Calculations on an O atom (neighbours Ga at 1.84 Å (which has 3 O), Ga at 1.85 Å (4 O), Ga at 1.95 Å (4 O); 2.67 Å from the defect) at an O vacancy (charge +1; the missing O was bonded to 2 In and 1 Ga; nearest metals In at 1.6 Å, Ga at 1.9 Å, Zn at 2.5 Å, In at 2.8 Å and Ga at 3.0 Å) in a-InGaZnO4 (low density, 4.75 g/cc) with LAK on r²SCAN geometries (remark: not checked against measurements; a learned potential made the glass; this form is never the stable one in HSE06) yield an oxygen-17 isotropic hyperfine coupling (HFC) of -30.6 MHz, a ¹⁷O hyperfine coupling Axx (smallest-magnitude principal value) of -19.9 MHz, a ¹⁷O hyperfine coupling Ayy (intermediate-magnitude principal value) of -20.4 MHz and a principal ¹⁷O HFCC (largest in magnitude) of -51.4 MHz.
With HSE06 on r²SCAN geometries, we obtain for an O atom (neighbours Ga at 1.89 Å (which has 4 O), Ga at 1.89 Å (4 O), Ga at 1.90 Å (3 O); 5.6 Å from the defect) at an O vacancy holding one H (charge 0; as H on metal; the missing O was bonded to 3 Ga; nearest metals Ga at 1.7 Å, Ga at 1.8 Å, Ga at 2.4 Å, Ga at 3.0 Å and Ga at 3.2 Å) in a-Ga2O3 (remark: not checked against measurements; a learned potential made the glass; this form is never the stable one in HSE06) an oxygen-17 isotropic hyperfine coupling (HFC) of -106 MHz, a ¹⁷O hyperfine coupling Axx (smallest-magnitude principal value) of -84.0 MHz, a ¹⁷O hyperfine coupling Ayy (intermediate-magnitude principal value) of -85.0 MHz and a principal ¹⁷O HFCC (largest in magnitude) of -150 MHz.
Calculations on an O atom (neighbours Ga at 1.86 Å (which has 4 O), Ga at 1.91 Å (3 O), Zn at 1.92 Å (4 O); 3.08 Å from the defect) at an O vacancy holding one H (charge 0; as H on metal; the missing O was bonded to 1 Ga and 3 Zn; nearest metals Ga at 1.8 Å, Zn at 1.9 Å, Zn at 2.4 Å, Zn at 2.7 Å and Ga at 2.9 Å) in amorphous oxide with a metal composition of In:Ga:Zn = 1:3:6 with LAK on r²SCAN geometries (remark: not checked against measurements; a learned potential made the glass; it may ionize in a larger cell; this form is never the stable one in HSE06) yield an oxygen-17 isotropic hyperfine coupling (HFC) of -120 MHz, a ¹⁷O hyperfine coupling Axx (smallest-magnitude principal value) of -107 MHz, a ¹⁷O hyperfine coupling Ayy (intermediate-magnitude principal value) of -107 MHz and a principal ¹⁷O HFCC (largest in magnitude) of -145 MHz.
With HSE06 on r²SCAN geometries, we obtain for an O atom (neighbours Zn at 1.93 Å (which has 3 O), Zn at 1.96 Å (4 O), In at 2.08 Å (6 O), Zn at 2.25 Å (5 O); 3.24 Å from the defect) at an O vacancy (charge +1; the missing O was bonded to 4 Zn; nearest metals Zn at 1.9 Å, Zn at 1.9 Å, Zn at 2.7 Å, Zn at 2.7 Å and Zn at 3.4 Å) in amorphous oxide with a metal composition of In:Ga:Zn = 1:1:4 (remark: not checked against measurements; a learned potential made the glass; it may ionize in a larger cell; this form is never the stable one in HSE06) an oxygen-17 isotropic hyperfine coupling (HFC) of -29.6 MHz, a ¹⁷O hyperfine coupling Axx (smallest-magnitude principal value) of -23.4 MHz, a ¹⁷O hyperfine coupling Ayy (intermediate-magnitude principal value) of -23.7 MHz and a principal ¹⁷O HFCC (largest in magnitude) of -41.8 MHz.
With LAK on r²SCAN geometries, we obtain for an O atom (neighbours Zn at 2.03 Å (which has 4 O), Zn at 2.06 Å (4 O), In at 2.24 Å (5 O), In at 2.26 Å (5 O); 2.94 Å from the defect) at an O vacancy (charge +1; the missing O was bonded to 4 In; nearest metals In at 2.0 Å, In at 2.0 Å, In at 2.3 Å, In at 3.6 Å and In at 3.7 Å) in amorphous In-Ga-Zn oxide (In:Ga:Zn = 5:1:3) (remark: not checked against measurements; a learned potential made the glass; it may ionize in a larger cell; this form is never the stable one in HSE06) an oxygen-17 isotropic hyperfine coupling (HFC) of -34.2 MHz, a ¹⁷O hyperfine coupling Axx (smallest-magnitude principal value) of -27.2 MHz, a ¹⁷O hyperfine coupling Ayy (intermediate-magnitude principal value) of -27.4 MHz and a principal ¹⁷O HFCC (largest in magnitude) of -48.1 MHz.
Calculations on an O atom (neighbours Ga at 1.91 Å (which has 3 O), Ga at 2.00 Å (5 O), Zn at 2.05 Å (4 O), Zn at 2.17 Å (4 O); 3.16 Å from the defect) at an O vacancy (charge +1; the missing O was bonded to 1 In, 1 Ga and 2 Zn; nearest metals Ga at 1.6 Å, Zn at 1.9 Å, Zn at 2.3 Å, In at 2.7 Å and Ga at 3.5 Å) in amorphous oxide with a metal composition of In:Ga:Zn = 1:3:2 with HSE06 on r²SCAN geometries (remark: not checked against measurements; a learned potential made the glass; this form is never the stable one in HSE06) yield an oxygen-17 isotropic hyperfine coupling (HFC) of -42.7 MHz, a ¹⁷O hyperfine coupling Axx (smallest-magnitude principal value) of -32.3 MHz, a ¹⁷O hyperfine coupling Ayy (intermediate-magnitude principal value) of -32.6 MHz and a principal ¹⁷O HFCC (largest in magnitude) of -63.2 MHz.
Calculations on an O atom (neighbours Ga at 1.84 Å (which has 3 O), Ga at 1.87 Å (5 O), In at 2.10 Å (6 O); 3.12 Å from the defect) at an O vacancy (charge +1; the missing O was bonded to 1 In and 2 Ga; nearest metals Ga at 1.8 Å, Ga at 2.0 Å, In at 2.3 Å, Ga at 3.4 Å and Zn at 3.6 Å) in amorphous oxide with a metal composition of In:Ga:Zn = 2:3:1 with r2SCAN meta-GGA (remark: not checked against measurements; a learned potential made the glass; this form is never the stable one in HSE06) yield an oxygen-17 isotropic hyperfine coupling (HFC) of -47.3 MHz, a ¹⁷O hyperfine coupling Axx (smallest-magnitude principal value) of -38.9 MHz, a ¹⁷O hyperfine coupling Ayy (intermediate-magnitude principal value) of -39.3 MHz and a principal ¹⁷O HFCC (largest in magnitude) of -63.7 MHz.
Calculations on an O atom (neighbours Zn at 1.88 Å (which has 3 O), Zn at 2.02 Å (4 O), In at 2.18 Å (5 O), Zn at 2.19 Å (4 O); 2.6 Å from the defect) at an O vacancy (charge +1; the missing O was bonded to 2 In and 2 Zn; nearest metals In at 2.0 Å, Zn at 2.0 Å, In at 2.5 Å, Zn at 2.6 Å and Zn at 3.5 Å) in amorphous oxide with a metal composition of In:Ga:Zn = 1:1:2 with LAK on r²SCAN geometries (remark: not checked against measurements; a learned potential made the glass; this form is never the stable one in HSE06) yield an oxygen-17 isotropic hyperfine coupling (HFC) of -24.3 MHz, a ¹⁷O hyperfine coupling Axx (smallest-magnitude principal value) of -16.7 MHz, a ¹⁷O hyperfine coupling Ayy (intermediate-magnitude principal value) of -16.8 MHz and a principal ¹⁷O HFCC (largest in magnitude) of -39.5 MHz.
With r2SCAN meta-GGA, we obtain for an O atom (neighbours Zn at 1.89 Å (which has 3 O), Zn at 2.01 Å (4 O), Zn at 2.07 Å (4 O), Ga at 2.08 Å (4 O); 2.62 Å from the defect) at an O vacancy (charge +1; the missing O was bonded to 1 Ga and 3 Zn; nearest metals Ga at 1.9 Å, Zn at 2.2 Å, Zn at 2.3 Å, Zn at 2.5 Å and Zn at 3.5 Å) in amorphous Ga-Zn mixed oxide with a molar Ga-to-Zn ratio of 1:2 (remark: not checked against measurements; a learned potential made the glass; it may ionize in a larger cell; this form is never the stable one in HSE06) an oxygen-17 isotropic hyperfine coupling (HFC) of -116 MHz, a ¹⁷O hyperfine coupling Axx (smallest-magnitude principal value) of -107 MHz, a ¹⁷O hyperfine coupling Ayy (intermediate-magnitude principal value) of -107 MHz and a principal ¹⁷O HFCC (largest in magnitude) of -133 MHz.
With HSE06 on r²SCAN geometries, we obtain for an O atom (neighbours Ga at 1.81 Å (which has 3 O), Ga at 2.07 Å (5 O), In at 2.29 Å (6 O); 2.25 Å from the defect) at an O vacancy (charge +1; the missing O was bonded to 3 Ga; nearest metals Ga at 1.2 Å, Ga at 1.8 Å, Ga at 3.3 Å, Ga at 3.6 Å and Ga at 3.6 Å) in amorphous In-Ga mixed oxide with a molar In-to-Ga ratio of 1:5 (remark: not checked against measurements; a learned potential made the glass; this form is never the stable one in HSE06) an oxygen-17 isotropic hyperfine coupling (HFC) of -35.3 MHz, a ¹⁷O hyperfine coupling Axx (smallest-magnitude principal value) of -25.8 MHz, a ¹⁷O hyperfine coupling Ayy (intermediate-magnitude principal value) of -26.0 MHz and a principal ¹⁷O HFCC (largest in magnitude) of -54.0 MHz.
Calculations on an O atom (neighbours Ga at 1.85 Å (which has 3 O), Ga at 1.86 Å (4 O), Zn at 1.99 Å (4 O); 2.88 Å from the defect) at an O vacancy (charge +1; the missing O was bonded to 1 In, 2 Ga and 1 Zn; nearest metals Ga at 1.8 Å, In at 2.4 Å, Ga at 2.4 Å, Zn at 2.4 Å and Ga at 3.5 Å) in amorphous oxide with a metal composition of In:Ga:Zn = 1:2:1 with LAK on r²SCAN geometries (remark: not checked against measurements; a learned potential made the glass; this form is never the stable one in HSE06) yield an oxygen-17 isotropic hyperfine coupling (HFC) of -50.7 MHz, a ¹⁷O hyperfine coupling Axx (smallest-magnitude principal value) of -37.7 MHz, a ¹⁷O hyperfine coupling Ayy (intermediate-magnitude principal value) of -38.0 MHz and a principal ¹⁷O HFCC (largest in magnitude) of -76.3 MHz.
Calculations on an O atom (neighbours Ga at 1.84 Å (which has 4 O), In at 2.02 Å (3 O), In at 2.25 Å (5 O); 4.25 Å from the defect) at interstitial H (charge 0; as a hydroxyl; nearest metals Ga at 2.4 Å, Ga at 2.6 Å, In at 2.7 Å, In at 2.8 Å and Ga at 2.8 Å) in amorphous In-Ga mixed oxide with a molar In-to-Ga ratio of 1:1 with HSE06 on r²SCAN geometries (remark: not checked against measurements; a learned potential made the glass; this form is never the stable one in HSE06) yield an oxygen-17 isotropic hyperfine coupling (HFC) of -42.7 MHz, a ¹⁷O hyperfine coupling Axx (smallest-magnitude principal value) of -32.5 MHz, a ¹⁷O hyperfine coupling Ayy (intermediate-magnitude principal value) of -33.1 MHz and a principal ¹⁷O HFCC (largest in magnitude) of -62.5 MHz.
With HSE06 on r²SCAN geometries, we obtain for an O atom (neighbours Ga at 1.88 Å (which has 4 O), In at 2.11 Å (6 O), In at 2.12 Å (6 O); 2.48 Å from the defect) at an O vacancy (charge +1; the missing O was bonded to 1 In, 2 Ga and 1 Zn; nearest metals Ga at 1.8 Å, Ga at 1.9 Å, In at 2.2 Å, Zn at 2.2 Å and In at 3.7 Å) in amorphous oxide with a metal composition of In:Ga:Zn = 2:1:1 (remark: not checked against measurements; a learned potential made the glass; this form is never the stable one in HSE06) an oxygen-17 isotropic hyperfine coupling (HFC) of -65.2 MHz, a ¹⁷O hyperfine coupling Axx (smallest-magnitude principal value) of -53.0 MHz, a ¹⁷O hyperfine coupling Ayy (intermediate-magnitude principal value) of -53.3 MHz and a principal ¹⁷O HFCC (largest in magnitude) of -89.3 MHz.
Calculations on an O atom (neighbours Ga at 1.86 Å (which has 3 O), Ga at 1.86 Å (5 O), Ga at 2.00 Å (6 O); 2.69 Å from the defect) at an O vacancy (charge +1; the missing O was bonded to 3 Ga; nearest metals Ga at 1.7 Å, Ga at 1.9 Å, Ga at 2.1 Å, Ga at 2.8 Å and Zn at 3.1 Å) in amorphous Ga-Zn mixed oxide with a molar Ga-to-Zn ratio of 5:1 with r2SCAN meta-GGA (remark: not checked against measurements; a learned potential made the glass; this form is never the stable one in HSE06) yield an oxygen-17 isotropic hyperfine coupling (HFC) of -54.2 MHz, a ¹⁷O hyperfine coupling Axx (smallest-magnitude principal value) of -47.2 MHz, a ¹⁷O hyperfine coupling Ayy (intermediate-magnitude principal value) of -47.4 MHz and a principal ¹⁷O HFCC (largest in magnitude) of -68.1 MHz.
With r2SCAN meta-GGA, we obtain for an O atom (neighbours Ga at 1.84 Å (which has 3 O), In at 2.09 Å (5 O), In at 2.27 Å (6 O); 2.98 Å from the defect) at an O vacancy (charge +1; the missing O was bonded to 2 Ga and 1 Zn; nearest metals Ga at 1.8 Å, Ga at 1.9 Å, Zn at 2.1 Å, Ga at 3.2 Å and In at 3.5 Å) in amorphous oxide with a metal composition of In:Ga:Zn = 10:1:1 (remark: not checked against measurements; a learned potential made the glass; it may ionize in a larger cell; this form is never the stable one in HSE06) an oxygen-17 isotropic hyperfine coupling (HFC) of -44.2 MHz, a ¹⁷O hyperfine coupling Axx (smallest-magnitude principal value) of -32.3 MHz, a ¹⁷O hyperfine coupling Ayy (intermediate-magnitude principal value) of -32.4 MHz and a principal ¹⁷O HFCC (largest in magnitude) of -67.8 MHz.
Calculations on an O atom (neighbours Zn at 1.94 Å (which has 4 O), Zn at 1.94 Å (3 O), In at 2.28 Å (5 O), In at 2.35 Å (6 O); 2.55 Å from the defect) at an O vacancy (charge +1; the missing O was bonded to 4 Zn; nearest metals Zn at 1.9 Å, Zn at 1.9 Å, Zn at 2.0 Å, Zn at 2.4 Å and Zn at 3.4 Å) in amorphous In-Zn mixed oxide with a molar In-to-Zn ratio of 1:2 with r2SCAN meta-GGA (remark: not checked against measurements; a learned potential made the glass; it may ionize in a larger cell; this form is never the stable one in HSE06) yield an oxygen-17 isotropic hyperfine coupling (HFC) of -45.4 MHz, a ¹⁷O hyperfine coupling Axx (smallest-magnitude principal value) of -36.6 MHz, a ¹⁷O hyperfine coupling Ayy (intermediate-magnitude principal value) of -36.6 MHz and a principal ¹⁷O HFCC (largest in magnitude) of -63.1 MHz.
With HSE06 on r²SCAN geometries, we obtain for an O atom (neighbours In at 2.13 Å (which has 5 O), In at 2.16 Å (6 O), In at 2.20 Å (4 O), In at 2.32 Å (5 O); 3.13 Å from the defect) at an O vacancy (charge +1; the missing O was bonded to 3 In and 1 Zn; nearest metals Zn at 1.9 Å, In at 2.1 Å, In at 2.6 Å, In at 2.6 Å and In at 3.2 Å) in amorphous oxide with a metal composition of In:Ga:Zn = 2:1:3 (remark: not checked against measurements; a learned potential made the glass; it may ionize in a larger cell; this form is never the stable one in HSE06) an oxygen-17 isotropic hyperfine coupling (HFC) of -64.2 MHz, a ¹⁷O hyperfine coupling Axx (smallest-magnitude principal value) of -54.2 MHz, a ¹⁷O hyperfine coupling Ayy (intermediate-magnitude principal value) of -54.4 MHz and a principal ¹⁷O HFCC (largest in magnitude) of -84.0 MHz.
Calculations on an O atom (neighbours Ga at 1.86 Å (which has 4 O), Ga at 1.88 Å (3 O), Zn at 1.96 Å (4 O); 3.07 Å from the defect) at an O vacancy (charge +1; the missing O was bonded to 2 Ga and 1 Zn; nearest metals Ga at 1.8 Å, Zn at 2.5 Å, Ga at 2.7 Å, Zn at 3.6 Å and Ga at 3.7 Å) in amorphous Ga-Zn mixed oxide with a molar Ga-to-Zn ratio of 1:1 with HSE06 on r²SCAN geometries (remark: not checked against measurements; a learned potential made the glass; this form is never the stable one in HSE06) yield an oxygen-17 isotropic hyperfine coupling (HFC) of -69.2 MHz, a ¹⁷O hyperfine coupling Axx (smallest-magnitude principal value) of -58.0 MHz, a ¹⁷O hyperfine coupling Ayy (intermediate-magnitude principal value) of -58.6 MHz and a principal ¹⁷O HFCC (largest in magnitude) of -91.0 MHz.
Calculations on an O atom (neighbours Zn at 1.98 Å (which has 4 O), In at 2.08 Å (5 O), In at 2.16 Å (5 O), In at 2.31 Å (6 O); 2.43 Å from the defect) at interstitial H (charge 0; as H on metal; nearest metals Zn at 1.7 Å, In at 2.1 Å, In at 3.0 Å, In at 3.1 Å and In at 3.2 Å) in amorphous In-Zn mixed oxide with a molar In-to-Zn ratio of 5:1 with r2SCAN meta-GGA (remark: a learned potential made the glass; the structure isn't a minimum in HSE06; this form is never the stable one in HSE06) yield an oxygen-17 isotropic hyperfine coupling (HFC) of -29.8 MHz, a ¹⁷O hyperfine coupling Axx (smallest-magnitude principal value) of -14.5 MHz, a ¹⁷O hyperfine coupling Ayy (intermediate-magnitude principal value) of -14.6 MHz and a principal ¹⁷O HFCC (largest in magnitude) of -60.3 MHz.